DFT results

MgV5Ru6 (space group Immm), (001) surface, 6.3 Å film / hybrid DFT (HSE06) (remark: doubtful: it includes the strain energy of another functional's geometry) / specific surface energy 3.04 J m⁻²
Mg2Cr2O7, (110) surface slab, ca. 15 Å thick, in the ordered crystal's own setting, outermost O sites occupied by Se / DFT-PBEsol / magnetization M 0.30 μB/atom